Si2 V1 [P6₂22], freestanding nanowire (growth direction [0001], diameter 0.48 nm), 9 atoms per repeat, as V3Si6 by RPBE on rescaled r2SCAN geometries (remark: partly reconstructed from the ideal cut; functionals differ widely on its moments) → maximum atomic magnetic moment 1.15 Bohr magnetons, algebraically smallest magnetic moment on any atom (largest moment defined as positive) -0.45 Bohr magnetons, net total of the atom-resolved magnetic moments (9-atom cell) 0.28 Bohr magnetons
free pair of neutral neon and zirconium atoms, lowest electronic state found, relative to the separate atoms by scalar-relativistic PBE0 (remark: not checked against measurements) → interaction energy at a separation of 1.8 Å 2.419 eV, interaction energy at a separation of 2 Å 1.128 eV, interaction energy at a separation of 2.2 Å 0.500 eV, interaction energy at a separation of 2.4 Å 0.241 eV, interaction energy at a separation of 2.6 Å 0.128 eV, interaction energy at a separation of 2.8 Å 0.072 eV
bare Ru(0001), reaction Ru(EtCp)2 → C14H17Ru* + H* (by C-H scission; Ru(EtCp)2 = bis(ethylcyclopentadienyl)ruthenium) at a full inhibitor layer of bis(dimethylamino)dimethylsilane (bound by SiMe2(NMe2)2 → SiC6H17N2* + ½ H2; 1.9 per nm²), 1.57 nm² cell by rev-vdW-DF2//r2SCAN+rVV10 (remark: not checked against measurements; an unconfirmed saddle; the inhibitors move aside, over an unknown barrier) → ETS relative to the separated reactants 0.38 eV, activation energy from the adsorbed state 1.02 eV, change in transition-state energy due to the inhibitor (inhibited − uninhibited, most favorable site on each) 2.21 eV
a-Al₂O₃ (7.2 OH/nm²), reaction OH* + Hthd → thd* + H2O (Hthd = 2,2,6,6-tetramethyl-3,5-heptanedione (enol)), 2.22 nm² cell, gas at 10 Pa by transition-state theory on optB88-vdW//r2SCAN+rVV10 (remark: r2SCAN+rVV10 missed its lab check on sticking probabilities; one patch of a glass that a learned potential made; the slab has a lower form) → Arrhenius activation energy for reaction from the adsorbed state (250 °C) 0.58 eV, log10 of the first-order rate constant for reaction of the adsorbed species, in s⁻¹, at 250 °C 6.5, log10 kr (reverse reaction, kr in s⁻¹) at 250 °C 9.5, log10 of the reactive uptake coefficient at 250 °C 0.0